{"formula": "ordered Zr1.5Ti0.5PSe2", "sg": "Pm, No. 6", "xc": "r2SCAN+D3(BJ)", "lowest Γ-point phonon frequency excluding acoustic modes (imaginary reported as negative) [cm⁻¹]": 90.08}
{"formula": "TiNiAl2", "sg": "P4/mmm", "xc": "r2SCAN", "average volume per atom [Å^3/atom]": 13.8}
{"formula": "Cl4 In1 K2 Rb1", "sg": "P2/m, No. 10", "case": "(001) in-plane biaxial strain of -0.75%", "xc": "LDA", "E_strain [meV atom⁻¹]": 0.250, "mean in-plane stress (negative in compression) [GPa]": -0.181}
{"formula": "Mg2 Sn1 Te3", "sg": "P-3m1, No. 164", "xc": "PBEsol", "N(E) within ~0.2 eV of EF [states/eV per atom]": 0.048, "Hill-averaged shear modulus GH [GPa]": 26.90, "Hill Young's modulus EH [GPa]": 68.08, "stiffness matrix element C11 [GPa]": 81.35, "stiffness matrix element C12 [GPa]": 29.11, "stiffness matrix element C13 [GPa]": 34.22}
{"formula": "Au2 B1 Ga1 S4", "sg": "I-4, No. 82", "xc": "PBEsol+D3(BJ)", "formation energy [eV/atom]": -0.33}
{"formula": "Au2 Sr1 Te2", "sg": "I4/mmm, No. 139", "xc": "r2SCAN", "remark": "doubtful: the gap is so narrow that the bands may be crossed or inverted", "theoretical direct band gap [eV]": 0.093}
{"formula": "ordered Cs0.5K0.5LiTe", "sg": "P4mm, No. 99", "xc": "HSE06", "formation energy [eV/atom]": -1.19}
{"formula": "TiCrN2", "sg": "P4/mmm", "xc": "PBEsol+SOC", "N(E) within ~0.4 eV of EF [states/eV per atom]": 0.451, "largest local spin magnetic moment μ_spin [μ_B]": 2.415, "largest orbital moment magnitude on any atom [μ_B]": 0.036}
{"formula": "Br1 Cd3 Cl2 Sb1", "sg": "Pm, No. 6", "xc": "TASK", "directional harmonic mean hole mass ⟨1/mh*⟩⁻¹ [m0]": 0.320}
{"formula": "ordered Hg0.5Zn0.5S0.75Te0.25", "sg": "P3m1, No. 156", "xc": "PBE0", "theoretical electronic band gap [eV]": 0.59}
{"formula": "Cu1 Ga1 Ir1 Pt1", "sg": "F-43m, No. 216", "xc": "HSE06", "average volume per atom [Å^3/atom]": 13.6}
{"formula": "ordered Mg0.8Zn0.2O", "sg": "R-3m, No. 166", "xc": "r2SCAN", "directional harmonic mean hole mass ⟨1/mh*⟩⁻¹ [m0]": 1.241}
{"formula": "InSnP", "sg": "F-43m", "xc": "PET-OMat-S (machine-learned potential)", "remark": "without LO-TO splitting", "ω_max(Γ) [cm⁻¹]": 95}
{"formula": "EuAg2Zn2", "sg": "I4/mmm", "xc": "r2SCAN", "total magnetic moment per atom [Bohr magnetons per atom]": 1.46}
{"formula": "In1 Rb2 Sr1", "sg": "P4/mmm, No. 123", "case": "using the Ba2SrIn cell parameters", "xc": "PBEsol+D3(BJ)+SOC", "remark": "doubtful", "N(E) within ~0.2 eV of EF [states/eV per atom]": 1.157, "mean Fermi speed [10⁵ m/s]": 2.467}
{"formula": "Au1 Lu1 Pt1 Rh1", "sg": "Pmmm, No. 47", "xc": "SCAN+rVV10", "theoretical electronic band gap [eV]": 0.00}
{"formula": "As1 Ca1 La1 Se1", "sg": "R3m, No. 160", "xc": "r2SCAN+D3(BJ)", "me* [m0]": 0.35}
{"formula": "AgTlTe", "sg": "Cmcm", "xc": "HSE06", "theoretical electronic band gap [eV]": 0.82}
{"formula": "Mo1 N3 V2", "sg": "R32, No. 155", "xc": "LDA", "N(E) within ~0.4 eV of EF [states/eV per atom]": 0.408}
{"formula": "disodium trisulfide", "sg": "Fdd2, No. 43", "xc": "PET-OMat-S (machine-learned potential)", "bulk modulus B0 [GPa]": 15}
{"formula": "Ir2CoNi", "sg": "C2/m", "xc": "HSE06", "N(E) within ~0.2 eV of EF [states/eV per atom]": 0.405, "DOS spin polarization near EF [%]": -23.67, "largest local spin magnetic moment μ_spin [μ_B]": 2.395}
{"formula": "C1 Ge4 Sn1", "sg": "I-4m2, No. 119", "xc": "LDA", "lowest Γ-point phonon frequency excluding acoustic modes (imaginary reported as negative) [cm⁻¹]": 56.92}
{"formula": "Z-phase TaCrN", "sg": "P4/nmm", "xc": "HSE06", "N(E) within ~0.2 eV of EF [states/eV per atom]": 0.271, "Hill-averaged shear modulus GH [GPa]": 206.4, "Hill Young's modulus EH [GPa]": 513.0, "stiffness matrix element C11 [GPa]": 677.9, "stiffness matrix element C12 [GPa]": 264.3, "stiffness matrix element C13 [GPa]": 153.3}
{"formula": "HfZrSnSe6", "sg": "P312", "xc": "HSE06+D3(BJ)", "theoretical direct band gap [eV]": 0.651, "directional harmonic mean hole mass ⟨1/mh*⟩⁻¹ [m0]": 0.393}
{"formula": "Al1 B5 N6", "sg": "R3, No. 146", "xc": "PBEsol", "ΘD (elastic) [K]": 1540}
{"formula": "MgGa2SiAs4", "sg": "I-42m", "xc": "r2SCAN", "remark": "doubtful", "mean clamped-ion dielectric constant": 10.33, "average lattice thermal conductivity at 300 K [W m-1 K-1]": 21.85, "κL perpendicular to c at 300 K [W m-1 K-1]": 21.86, "c-axis lattice thermal conductivity at 300 K [W m-1 K-1]": 21.84, "average lattice thermal conductivity of the isotopically pure crystal at 300 K [W m-1 K-1]": 22.13, "n∞ (orientational average)": 3.215}
{"formula": "ordered Mg0.75Cd0.25F2", "sg": "Immm, No. 71", "xc": "PBEsol", "ε(0)": 6.3}
{"formula": "palladium diantimonide", "sg": "Pnnm, No. 58", "xc": "r2SCAN", "remark": "without LO-TO splitting", "ω_max(Γ) [cm⁻¹]": 201}
{"formula": "Mn1 O6 Sn1 Sr2", "sg": "I4/m, No. 87", "xc": "r2SCAN+rVV10", "total magnetic moment per atom [Bohr magnetons per atom]": 0.30}
{"formula": "AgGaSe2O8", "sg": "C2/m", "xc": "BLYP", "remark": "doubtful: it includes the strain energy of another functional's geometry", "formation energy [eV/atom]": -0.35}
{"formula": "Cs2PdI6", "sg": "Fm-3m", "xc": "PBEsol", "remark": "without LO-TO splitting", "ω_max(Γ) [cm⁻¹]": 201}
{"formula": "B6 Sc1 Ti2", "sg": "P6/mmm, No. 191", "xc": "PBEsol", "formation energy [eV/atom]": -1.04}